## Cd3SnS4 (space group P4/mmm)
revPBE results
density of states within about 0.2 eV of the Fermi level: 0.103 states/eV per atom

## trinickel silicide (space group Pm-3m)
DFT-PBEsol results
remark: doubtful: the average over energy may be far from the value at the Fermi level itself, and can even change the other way
density of states within about 0.2 eV of the Fermi level: 0.552 states/eV per atom
mean Fermi velocity: 1.494 10⁵ m/s

## RhCuTi2 (space group P4/mmm), on the lattice of RhCuAl2
DFT-PBEsol results
density of states within about 0.2 eV of the Fermi level: 1.090 states/eV per atom
Drude plasma energy (mean over directions): 4.872 eV
Drude plasma energy (in the basal plane): 5.136 eV
Drude plasma energy (along c): 4.298 eV
resistivity times mean free path, ρλ (mean over directions): 7.383 10⁻¹⁶ Ω m²
resistivity times mean free path, ρλ (in the basal plane): 7.104 10⁻¹⁶ Ω m²

## rock-salt TaC (space group Fm-3m), at 6 GPa
LDA (VWN) results
density of states within about 0.2 eV of the Fermi level: 0.306 states/eV per atom
mean Fermi velocity: 9.814 10⁵ m/s

## ZrVCSi (space group P4/mmm), lattice fixed to that of HfZrCSi
LDA (VWN) results
density of states within about 0.2 eV of the Fermi level: 0.731 states/eV per atom
mean Fermi velocity: 2.799 10⁵ m/s
largest spin moment on one atom: 0.000 μB

## Ga3Ni2 (space group P-3m1)
DFT (r2SCAN) results
density of states within about 0.2 eV of the Fermi level: 0.252 states/eV per atom

## hcp yttrium, -1.5% equibiaxial strain in (11-20)
DFT-PBEsol results
density of states within about 0.2 eV of the Fermi level: 1.893 states/eV per atom
mean Fermi velocity: 2.680 10⁵ m/s
Drude plasma energy (mean over directions): 4.246 eV
resistivity times mean free path, ρλ (mean over directions): 9.757 10⁻¹⁶ Ω m²
energy relative to the unstrained cell: 3.966 meV/atom
mean in-plane stress, positive in tension: -1.348 GPa

## fluorite-type lanthanum dihydride (space group Fm-3m), +1% equibiaxial strain in (001)
DFT-PBE results
density of states within about 0.2 eV of the Fermi level: 0.315 states/eV per atom
mean Fermi velocity: 5.164 10⁵ m/s
energy relative to the unstrained cell: 0.771 meV/atom
mean in-plane stress, positive in tension: 0.821 GPa

## Sn2Ni (space group P-3m1)
DFT-PBEsol results
density of states within about 0.2 eV of the Fermi level: 0.412 states/eV per atom
mean Fermi velocity: 9.049 10⁵ m/s
shear modulus (Hill average): 26.47 GPa
Young's modulus (Hill average): 71.30 GPa
elastic constant C11: 99.76 GPa
elastic constant C12: 56.83 GPa

## HfWTiC (space group P-6m2)
DFT (r2SCAN) results
density of states within about 0.2 eV of the Fermi level: 0.823 states/eV per atom

## Zr3Al (space group Pm-3m)
DFT-PBE results
density of states within about 0.2 eV of the Fermi level: 0.753 states/eV per atom
mean Fermi velocity: 3.210 10⁵ m/s

## VHf2N3 (space group P-3m1)
DFT-PBEsol results
remark: doubtful
density of states within about 0.2 eV of the Fermi level: 0.482 states/eV per atom
shear modulus (Hill average): 168.7 GPa
Young's modulus (Hill average): 423.0 GPa
elastic constant C11: 488.2 GPa
elastic constant C12: 154.0 GPa
elastic constant C13: 208.3 GPa

## PdW2B2 (space group Immm)
DFT-PBE results
density of states within about 0.2 eV of the Fermi level: 0.311 states/eV per atom

## CaCuO2 (space group P4/mmm), at 20 GPa
DFT-PBEsol results
density of states within about 0.2 eV of the Fermi level: 0.167 states/eV per atom
mean Fermi velocity: 6.842 10⁵ m/s
Drude plasma energy (mean over directions): 4.654 eV
Drude plasma energy (in the basal plane): 5.668 eV
Drude plasma energy (along c): 0.852 eV
resistivity times mean free path, ρλ (mean over directions): 16.48 10⁻¹⁶ Ω m²

## TaNbC (space group P3m1)
DFT-PBE results
density of states within about 0.2 eV of the Fermi level: 0.287 states/eV per atom

## VZr2CN2 (space group P-3m1)
DFT-PBE results
remark: doubtful
density of states within about 0.2 eV of the Fermi level: 0.455 states/eV per atom

## Al2InP2Sb (space group P3m1), lattice fixed to that of InAl2P2As
DFT-PBEsol results
density of states within about 0.2 eV of the Fermi level: 0.168 states/eV per atom

## B2 TiRu (space group Pm-3m), +0.5% biaxial strain in the (001) plane
DFT-PBE results
density of states within about 0.2 eV of the Fermi level: 0.268 states/eV per atom
mean Fermi velocity: 6.363 10⁵ m/s
energy relative to the unstrained cell: 1.015 meV/atom
mean in-plane stress, positive in tension: 2.236 GPa

## HfIr3 (space group Pm-3m)
DFT-PBEsol results
density of states within about 0.2 eV of the Fermi level: 0.694 states/eV per atom
mean Fermi velocity: 5.061 10⁵ m/s
shear modulus (Hill average): 169.8 GPa
Young's modulus (Hill average): 430.3 GPa
elastic constant C11: 454.2 GPa
elastic constant C12: 235.3 GPa

## AlCoRhTi (space group P4mm)
DFT (r2SCAN) results
density of states within about 0.2 eV of the Fermi level: 0.584 states/eV per atom
mean Fermi velocity: 2.890 10⁵ m/s
Drude plasma energy (mean over directions): 3.389 eV
Drude plasma energy (in the basal plane): 3.878 eV
Drude plasma energy (along c): 2.092 eV
resistivity times mean free path, ρλ (mean over directions): 14.42 10⁻¹⁶ Ω m²

## hcp elemental cadmium
DFT-PBEsol results
density of states within about 0.2 eV of the Fermi level: 0.221 states/eV per atom
mean Fermi velocity: 13.49 10⁵ m/s
Drude plasma energy (mean over directions): 8.045 eV
Drude plasma energy (in the basal plane): 7.692 eV
Drude plasma energy (along c): 8.708 eV
resistivity times mean free path, ρλ (mean over directions): 11.78 10⁻¹⁶ Ω m²

## 4H-metallic silver, initial structure: P63/mmc
DFT-PBEsol results
density of states within about 0.2 eV of the Fermi level: 0.273 states/eV per atom
shear modulus (Hill average): 34.30 GPa
Young's modulus (Hill average): 93.78 GPa
Poisson's ratio (Hill average): 0.367
longitudinal speed of sound in a polycrystal: 3.899 km/s
transverse speed of sound in a polycrystal: 1.786 km/s
expt.: Ag (Fm-3m): longitudinal speed of sound = 3600 m/s, or 3.6 km/s (typical value), transverse speed of sound = 1.656 km/s (298 K, quasi-isotropic); Ag (fcc, Fm-3m): shear modulus = 30.3 GPa, Young's modulus = 76 GPa (293 K), Poisson's ratio = 0.38

## Ti2CuAl (space group P4/mmm)
DFT (r2SCAN) results
density of states within about 0.2 eV of the Fermi level: 0.849 states/eV per atom
mean Fermi velocity: 2.724 10⁵ m/s
shear modulus (Hill average): 59.34 GPa
Young's modulus (Hill average): 154.5 GPa
elastic constant C11: 172.1 GPa
elastic constant C12: 100.3 GPa

## C54 titanium disilicide, -2% equibiaxial strain in (001)
DFT (r2SCAN) results
density of states within about 0.2 eV of the Fermi level: 0.340 states/eV per atom
Drude plasma energy (mean over directions): 5.406 eV
resistivity times mean free path, ρλ (mean over directions): 11.84 10⁻¹⁶ Ω m²
energy relative to the unstrained cell: 12.99 meV/atom
mean in-plane stress, positive in tension: -7.764 GPa
expt.: unstrained TiSi2 (Fddd): plasma energy = 4.2 eV (optical)